Compound; Symmetry; Case; Functional; Remark; Result; lab value
Ta2W3CN4; P-6m2; +1% biaxial strain in the (11-20) plane; r2SCAN; -; strain perpendicular to the (11-20) plane -0.567 %; -
H4FePtO4; P2/m; on the lattice of H4FeNiO4; rVV10; doubtful; magnetic moment 0.22 Bohr magnetons per atom; -
La2GaAlS6; C2/m; -; SCAN; -; directional harmonic mean hole mass ⟨1/m_h*⟩⁻¹ 0.539 m₀; -
Al3P2As; P3m1; -; r2SCAN0; -; calculated E_g 2.92 eV; -
H2ZnO2; -; nanosheet, +2% biaxial strain in its plane; PET-OMat-S (machine-learned potential); -; "strain energy 3.838 meV per atom; average in-plane stress (tensile positive) 1.685 N/m"; -
InAlAsN; Pmm2; -; PET-OMAD-S (machine-learned potential); doubtful: it relaxed to a cell whose proportions differ from the given one's by over 8%; mean atomic volume 18.2 Å^3/atom; -
NbW2Ga6; C222; -; r2SCAN; doubtful: it includes the strain energy of another functional's geometry; ΔH_f 0.04 eV/atom; -
L12 TiPt3; Pm-3m; -; EAM (force field); -; "polycrystalline longitudinal sound velocity 4.085 km/s; polycrystalline shear wave velocity 1.674 km/s; θ_D from elastic constants 226.3 K"; -
AlN; F-43m; -; r2SCAN; -; "polycrystalline shear modulus in the Voigt-Reuss-Hill approximation 134.6 GPa; isotropic Young's modulus in the Voigt–Reuss–Hill (VRH) scheme 333.1 GPa; single-crystal elastic constant C11 310.2 GPa; single-crystal elastic constant C12 161.8 GPa; single-crystal elastic constant C44 200.5 GPa"; AlN (P63mc): shear modulus = 131 GPa, Young's modulus = 350 GPa (typical value)
W2MoO9; Cmmm; -; SevenNet-l3i5 (machine-learned potential); -; softest optical mode frequency at q = 0 (negative if unstable) -248.5 cm-1; -
Mg4Hg2SeSTe4; C2; -; PET-OMat-S (machine-learned potential); without LO-TO splitting; highest phonon wavenumber at q = 0 (without LO–TO splitting) 301 cm-1; -
WMoS3Se; Cm; -; GFN1-xTB (tight binding); -; m_e* 0.79 m₀; -
NaLiP2F12; R-3m; -; PBE; -; mean atomic volume 13.9 Å^3/atom; -
InBNAs; P-6m2; -; LDA; -; ΔH_f 0.41 eV/atom; -
Fe3NiC4; Cm; -; PBE; -; "DOS within ~0.2 eV of E_F 0.587 states/eV per atom; spin polarization P close to the Fermi level -23.76 %; maximum atom-resolved spin moment 1.948 Bohr magnetons"; -
InGaAl2Sb4; P3m1; -1% biaxial strain in the (0001) plane; HSE06; -; calculated E_g 0.62 eV; -
AuAg2CuIn; R3m; -; r2SCAN; -; mean atomic volume 17.5 Å^3/atom; -
MgZnTe2; P3m1; +4.5% biaxial strain in the (11-20) plane; PBEsol; -; strain perpendicular to the (11-20) plane -3.271 %; -
LaRu2Cd2B; P4/mmm; +1.5% biaxial strain in the (001) plane; PET-MAD-S 1.6 (machine-learned potential); -; "strain energy 5.536 meV per atom; half-trace of the in-plane stress tensor (compression negative) 3.182 GPa"; -
Al2PAs; R3m; -; HSE06@PBE; -; calculated lowest direct band-gap energy E_dir 2.886 eV; -
NbW3S5Se3; Pm; +2.25% biaxial strain in the (001) plane; PBE+D3(BJ); -; mean atomic volume 19.3 Å^3/atom; -
CsCl-type RuSi; Pm-3m; -; PBEsol; -; "DOS within ~0.2 eV of E_F 0.116 states/eV per atom; polycrystalline shear modulus in the Voigt-Reuss-Hill approximation 120.6 GPa; isotropic Young's modulus in the Voigt–Reuss–Hill (VRH) scheme 316.2 GPa; ΔE (vs. P213 phase) -13.73 meV per atom; Poisson's ratio (Voigt–Reuss–Hill average) 0.311; polycrystalline longitudinal sound velocity 7.110 km/s"; -
NaMnNO4; Pnma; -; r2SCAN; -; maximum atom-resolved spin moment 4.540 Bohr magnetons; -
MnP-type PtSi; -; -; TPSS; -; calculated E_g 0.00 eV; band gap = 0 eV (B31, a metal, no gap)